Simulation summary

BaSr3Mg2AsP3 (Cm) was studied in mBEEF, where its mixing energy relative to BaSr3Mg2As4 and BaSr3Mg2P4 in the Cm structure equals 1.197 meV/atom.
Within ωB97X, BaSr3Mg2As2P2 (Cm) (remark: doubtful: it includes the strain energy of another functional's geometry) is found to have a mixing energy relative to BaSr3Mg2As4 and BaSr3Mg2P4 in the Cm structure of -7.699 meV/atom.